First-principles data

When ordered Na₂BaMg₀.₇₅Zn₀.₂₅P₂O₈ in P-1 is calculated with r2SCAN meta-GGA, the V/N is 12.1 Å^3/atom.